Computed values

O2 adsorbed on β-Si3N4(0001) with 6.0 Cl and 6.0 NH per nm², coverage 0.67 per nm², intact; ωB97M-V//r2SCAN+rVV10 (remark: not checked against measurements); adsorption energy, defined as E(adsorbate/surface) − E(surface) − E(free adsorbate): -0.10 eV
Ti(OiPr)4 adsorbed on bare Cu2O(111), coverage 0.81 per nm², intact; HSE06-D3//r2SCAN+rVV10 (remark: not checked against measurements); adsorption energy, defined as E(adsorbate/surface) − E(surface) − E(free adsorbate): -3.78 eV
RuCp2 adsorbed on 4H-SiC(000-1), with one H on each top C atom, coverage 1.02 per nm², intact; RPBE-D3//r2SCAN+rVV10 (remark: not checked against measurements); adsorption energy, defined as E(adsorbate/surface) − E(surface) − E(free adsorbate): -0.55 eV
chd adsorbed on Mo(110) precovered with 3.6 N(CH3)2 per nm², 1.12 nm² cell, chd: 1,3-cyclohexadiene; optB88-vdW//rev-vdW-DF2 (remark: the same calculation in rev-vdW-DF2 missed its lab check on clean surfaces; the layer rearranges into a higher form than its reference, and a lower one may exist); energy of adsorption (negative = exothermic): -1.09 eV; coverage-induced change in adsorption energy from the clean surface (positive if weaker): 1.36 eV
CO2 on Si-terminated Mo3Si(110) with 3.0 preadsorbed CO per nm², surface cell area 1.35 nm²; RPBE//rev-vdW-DF2 (remark: the same calculation in rev-vdW-DF2 missed its lab check on clean surfaces); energy of adsorption (negative = exothermic): 0.35 eV; coverage-induced change in adsorption energy from the clean surface (positive if weaker): -0.07 eV
H2 adsorbed on Rh(111) precovered with 7.9 NH per nm², 1.01 nm² cell; optB88-vdW//rev-vdW-DF2 (remark: the same calculation in rev-vdW-DF2 missed its lab check on clean surfaces); energy of adsorption (negative = exothermic): -0.12 eV
SiH3CH3 adsorbed on Si-terminated NbSi2(10-12) precovered with 6.5 Br per nm², 1.53 nm² cell; optB88-vdW//rev-vdW-DF2 (remark: the same calculation in rev-vdW-DF2 missed its lab check on clean surfaces; the surface itself rearranges; an adsorbed state may be short-lived); energy of adsorption (negative = exothermic): -0.37 eV
adsorbed Si2Cl6 on the Si-terminated tetragonal-phase MoSi2(112) slab with a preadsorbed N(CH3)2 coverage of 3.2 nm⁻², surface cell area 1.24 nm²; optB88-vdW//rev-vdW-DF2 (remark: the same calculation in rev-vdW-DF2 missed its lab check on clean surfaces); energy of adsorption (negative = exothermic): -0.81 eV; coverage-induced change in adsorption energy from the clean surface (positive if weaker): -0.08 eV